crystal  system  method  remark  result
gas-phase reaction Ru(CO)4(CNMe) → Ru(CO)4 + CNMe  CNMe: methyl isocyanide  a collision-limit estimate on r2SCAN-D4//PBE0-D3(BJ)  not checked against measurements  log10 of an upper bound on the high-pressure rate constant in s⁻¹ (200 °C) -0.1; log10 of an upper bound on the high-pressure rate constant in s⁻¹ (300 °C) 3.1; log10 of an upper bound on the high-pressure rate constant in s⁻¹ (400 °C) 5.4
gas-phase reaction PtI → Pt + I  -  a collision-limit estimate on CCSD(T)//PBE0-D3(BJ)  not checked against measurements; spin-orbit coupling is treated only roughly; a ground state's spin is unsure; the program warned about an electronic state  log10 of an upper bound on the high-pressure rate constant in s⁻¹ (200 °C) -10.8; log10 of an upper bound on the high-pressure rate constant in s⁻¹ (300 °C) -6.3; log10 of an upper bound on the high-pressure rate constant in s⁻¹ (400 °C) -3.2
the gas-phase reaction Hf(OMe)3(OiPr) → Hf(OMe)3 + OiPr  -  a collision-limit estimate on ωB97M(2)//PBE0-D3(BJ)  not checked against measurements  log10 of an upper bound on the high-pressure rate constant in s⁻¹ (200 °C) -34.9; log10 of an upper bound on the high-pressure rate constant in s⁻¹ (300 °C) -25.3; log10 of an upper bound on the high-pressure rate constant in s⁻¹ (400 °C) -18.5
gas-phase reaction TaCl5(AsH3) → TaCl5 + AsH3  -  a collision-limit estimate on PBE0-D3(BJ)  not checked against measurements  log10 of an upper bound on the high-pressure rate constant in s⁻¹ (200 °C) 11.8; log10 of an upper bound on the high-pressure rate constant in s⁻¹ (300 °C) 12.7
the gas-phase reaction IrH(PF3)4 → IrH(PF3)3 + PF3  -  a collision-limit estimate on ωB97M-V//PBE0-D3(BJ)  not checked against measurements  log10 of an upper bound on the high-pressure rate constant in s⁻¹ (200 °C) 1.5
the gas-phase reaction [Zn(Me-amd)2]2 → 2 Zn(Me-amd)2  Me-amd: N,N'-dimethylacetamidinato  a collision-limit estimate on r2SCAN-D4//PBE0-D3(BJ)  not checked against measurements  log10 of an upper bound on the high-pressure rate constant in s⁻¹ (200 °C) 5.3; log10 of an upper bound on the high-pressure rate constant in s⁻¹ (300 °C) 7.9; log10 of an upper bound on the high-pressure rate constant in s⁻¹ (400 °C) 9.8